crystal; system; method; remark; 0 K thermochemical threshold energy [eV]
reaction Co(SiH3)(CO)4(g) + e⁻ → Co(SiH3)(CO)3⁺(g) + CO(g) + 2e⁻; -; r2SCAN-D4//ωB97X-D3(BJ); "not checked against measurements; the double hybrid and the other functionals disagree"; 9.73
gas-phase dissociative ionization e⁻ + IrMe(CO)4 → Ir(CO)4 + CH3⁺ + 2 e⁻; -; B2GP-PLYP-D3(BJ)//ωB97X-D3(BJ); not checked against measurements; 12.15
gas-phase electron-impact dissociative ionization W(CO)3(NH3) + e⁻ → NH3⁺ + W(CO)3 + 2e⁻; -; PBE0-D3(BJ)//ωB97X-D3(BJ); not checked against measurements; 11.64
the gas-phase ion-pair formation e⁻ + SnMe(vinyl) → SnMe⁺ + C2H3⁻ + e⁻; -; r2SCAN-D4//ωB97X-D3(BJ); not checked against measurements; 8.98
F-loss channel forming RuO3⁻ in DEA to gaseous RuO3F; -; PBE0-D3(BJ)//ωB97X-D3(BJ); not checked against measurements; -0.05
electron-attachment-induced fragmentation of gaseous Rh(PF3) into PF3⁻ and a neutral rhodium atom; -; ωB97M-V//ωB97X-D3(BJ); "not checked against measurements; a ground state's spin is unsure; an atom's spin-orbit lowering may be too small"; 2.63
gas-phase electron–PFBr collision process yielding the PBr⁺ fragment ion, a neutral F atom and 2 free electrons; -; ωB97M-V//ωB97X-D3(BJ); not checked against measurements; 13.73
dissociative ionization of gaseous CO(OH)2 into C(OH)2 + O⁺ + 2 e⁻ by electron impact; parent molecule: carbonic acid; ωB97M-V//ωB97X-D3(BJ); -; 20.46